Calculated properties

With r²SCAN+SOC, we obtain for negative charge carriers (e⁻) in In2GeTe4 (space group #82) (remark: The undoped crystal's own electrons and holes change the coefficient by 10 μV/K or more up to 10¹⁸ per cm³ at 600 K and up to 10¹⁹ at 900 K, and the second set's often at heavier doping and lower temperature too. Those values hang on the gap, and on giving electrons and holes the same relaxation time. r2SCAN usually makes a gap too narrow. HSE06 gives these bands a gap of 0.99 eV) a thermopower at 600 K for a doping level of 1e+18 cm⁻³ of -628 μV/K, a thermopower at 600 K for a doping level of 1e+19 cm⁻³ of -470 μV/K, a thermopower at 600 K for a doping level of 1e+20 cm⁻³ of -280 μV/K and a thermopower at 600 K for a doping level of 1e+21 cm⁻³ of -117 μV/K.
With HSE06+SOC, we obtain for free holes in TiSnF6 (space group #15) a thermopower at 600 K for a doping level of 1e+18 cm⁻³ of 724 μV/K, a thermopower at 600 K for a doping level of 1e+19 cm⁻³ of 525 μV/K, a thermopower at 600 K for a doping level of 1e+20 cm⁻³ of 329 μV/K and a thermopower at 600 K for a doping level of 1e+21 cm⁻³ of 143 μV/K.